DFT results

Calculations on a (10-10) slab of C1 N2 Nb6 (about 9 Å thick (on the ordered crystal's own axes)) with hybrid DFT (HSE06) yield a calculated VBM–CBM gap of 0.00 eV.
With HISS, we obtain for a (11-20)-oriented Ge4 Se4 Sn1 Te1 surface [No. 160] (4.0 Å film) a calculated VBM–CBM gap of 1.66 eV.
With HISS, we obtain for a sheet of CdI2 [R-3m] (3 layers) a calculated VBM–CBM gap of 3.72 eV. When bulk CdI2 (phase not stated) is measured, the band gap is 3.1 eV (bulk).
With HSEsol, we obtain for a (11-20)-oriented Cd1 Mg1 Se2 surface [No. 166] (3.9 Å film) a calculated VBM–CBM gap of 2.11 eV.